DFT-PBEsol run on ScRu2P2 (space group I4/mmm) finished: D(E) averaged from about 0.2 eV below to about 0.2 eV above E_F = 0.391 states/eV per atom, Hill shear modulus = 99.05 GPa, Young's modulus (Voigt–Reuss–Hill average) = 255.6 GPa, C11 = 353.1 GPa, C12 = 145.3 GPa, C13 = 122.2 GPa
DFT (r2SCAN) run on ordered TaMo0.5W1.5 (space group Cmmm) finished: D(E) averaged from about 0.2 eV below to about 0.2 eV above E_F = 0.490 states/eV per atom, direction-averaged ω_p = 6.780 eV, (ρλ)_avg over directions = 9.407 10⁻¹⁶ Ω m²
DFT (r2SCAN) run on Na2CdZrO4 (space group I-4) (remark: doubtful) finished: harmonic average of the effective mass of holes over crystal directions = 2.277 m_e
r²SCAN+rVV10 run on TiNb2Mn3 (space group P4/mmm), -0.5% uniaxial strain along [100] finished: D(E) averaged from about 0.2 eV below to about 0.2 eV above E_F = 0.526 states/eV per atom, electron spin polarization in an energy window around E_F = -47.15 %, largest on-site spin moment = 0.502 μ_B
r²SCAN+SOC run on HfRuFeAl (space group F-43m) finished: net magnetization = 0.23 μ_B/atom
hybrid DFT (HSE06) run on WTiSi (space group Pmmn) finished: D(E) averaged from about 0.2 eV below to about 0.2 eV above E_F = 0.379 states/eV per atom
evGW0@PBEsol run on PbBr3 (space group C2/m), +1.12% shear strain between [100] and [010] finished: calculated energy gap = 3.46 eV
DFT (r2SCAN) run on W2IrRu (space group P4/mmm) finished: K_0 = 343 GPa
DFT-PBEsol run on AuRhO2 (space group R-3m) (remark: doubtful) finished: static relative permittivity = 17.1
SevenNet-0 (machine-learned potential) run on CsRbTeF4Br2 (space group I-4m2) finished: frequency of the highest optical mode at Γ in the computed cell = 416.3 cm-1
WC run on Hf2InAl (space group I-4m2) finished: D(E) averaged from about 0.2 eV below to about 0.2 eV above E_F = 0.428 states/eV per atom, average v_F = 3.565 10⁵ m/s
DFT-PBEsol run on YRuAl2 (space group Cmcm) finished: D(E) averaged from about 0.2 eV below to about 0.2 eV above E_F = 0.645 states/eV per atom, Hill shear modulus = 34.33 GPa, Young's modulus (Voigt–Reuss–Hill average) = 92.12 GPa, Poisson's ratio (Voigt–Reuss–Hill average) = 0.342, polycrystalline longitudinal sound velocity = 5.095 km s⁻¹, transverse wave speed c_T in a polycrystalline solid = 2.498 km s⁻¹
DFT (LDA) run on MgHfPd2 (space group Fm-3m) finished: D(E) averaged from about 0.2 eV below to about 0.2 eV above E_F = 0.592 states/eV per atom, average v_F = 5.914 10⁵ m/s
hybrid DFT (HSE06) run on SnPbZn2SeTe3 (space group Pm) finished: formation energy per atom = -0.45 eV/atom
DFT-PBEsol run on LaCuSnS3 (space group P21/m), +2% biaxial strain in the (001) plane finished: longest center-to-vertex distance in the Cu coordination polyhedron = 2.492 Å, perpendicular strain ε_⊥ along the (001) normal = -2.303 %
DFT (r2SCAN) run on MnAl2Te4 (space group I-42m), +3.38% shear strain between [001] and [110] finished: net magnetization = 0.00 μ_B/atom